Computed values

Q: What does r2SCAN give for Ba5CuC2O2 in C2/m, monoclinic?
A: The formation energy is -1.08 eV per atom.

Task: estimate the r2SCAN+rVV10 result for BiPtO4 in C2, monoclinic.
Answer: formation energy -0.93 eV per atom

Task: estimate the r2SCAN result for LaCr4N4 in I4/m, tetragonal.
Answer: formation energy -0.84 eV per atom

Q: What does r2SCAN+rVV10 give for YSbSe4 in Pnma, orthorhombic?
A: The volume is 26.3 Å³ per atom.

Task: estimate the r2SCAN result for ZnHfO3 in P21.
Answer: formation energy -2.89 eV per atom

Q: What does r2SCAN+rVV10 give for B14Se5 in P2_1/m, monoclinic?
A: The volume is 12.9 Å³ per atom.

Q: What does r2SCAN give for La9Co2Bi9 in I4/mmm, tetragonal?
A: The bulk modulus is 54 GPa.

Task: estimate the r2SCAN+rVV10 result for K2SeI6 in P2_1/c, monoclinic.
Answer: net magnetic moment 0.00 μB per atom

Q: What does r2SCAN give for WMoN4 in P6_3/mmc, hexagonal?
A: The formation energy is -0.21 eV per atom.

Q: What does r2SCAN give for MnP-type FeP in Pnma?
A: The shear modulus is 146 GPa and the Young's modulus is 340 GPa.

Q: What does r2SCAN+U give for calcium fluoride (CaF2) in P-31m, trigonal?
A: The formation energy is -4.14 eV per atom.
In experiments on CaF2 (fluorite, Fm-3m), the formation enthalpy is -1219.6 kJ/mol (298.15 K).

Q: What does r2SCAN+rVV10 give for InGaGe2Te in Imma, orthorhombic?
A: The density is 5.45 g/cm³, the cohesive energy is 3.38 eV/atom and the states at Fermi level is 0.054 per eV per atom.

Q: What does r2SCAN give for MnV11N6H2 in Pm?
A: The energy above competing phases is 44 meV/atom and the states at Fermi level is 0.52 per eV per atom.

Q: What does r2SCAN give for BaCr2SnS5 in P-1, triclinic?
A: The energy above competing phases is 22 meV/atom.

Task: estimate the r2SCAN+DMFT at 600 K, paramagnetic result for Mo(N3)2 in P-3m1, trigonal (double counting: following, bands: r2scan, kelvin: 600).
Answer: paramagnet's gap by DMFT 0.0 eV, mass enhancement by DMFT 1.13, electronic heat capacity coefficient γ by DMFT, per formula unit 5.8 mJ/(mol K²), paramagnet's largest lasting local moment along one axis by DMFT 0.16 μB and largest instantaneous local moment along one axis by DMFT 1.59 μB

Task: estimate the r2SCAN+rVV10 result for V3PdSb3 in C2/m, monoclinic.
Answer: formation energy -0.27 eV per atom